First-principles data

When an In atom (bonded to 5 O; 3.21 Å from the defect) at interstitial H (charge -1; as a hydroxyl; nearest metals Ga at 2.5 Å, Ga at 2.7 Å, In at 2.7 Å, Zn at 2.7 Å and Ga at 2.8 Å) in amorphous InGaZnO4 is calculated with HSE06 on r2SCAN geometries (remark: such values missed their lab check, which had only other elements; a learned potential made the glass; it may ionize in a larger cell; metals trap two of the electrons, and in HSE06 such forms are almost never as stable as charge +1; includes a lasting rearrangement of the glass), the C_Q(¹¹⁵In) is 274 MHz.